Computed values

| crystal | case | method | remark | ground-state Bader charge of N [e] | final-state Bader charge of N, including the core-hole charge [e] | core-hole-induced increase in the adsorbate's Bader electron count (overestimates CT) |
|---|---|---|---|---|---|---|
| SiO2 (amorphous, 4.1 surface OH per nm²) | N atom (in a molecule with no bond to the surface; bonded to 2 C; accepting an H bond from O) of intact adsorbed pyridine, coverage 0.69 × 10¹⁴ cm⁻² | r2SCAN on r2SCAN+rVV10 geometries | one small patch, and a learned potential made the glass; the surface is metastable, as it has a lower form | -1.35 | -1.20 | 0.12 |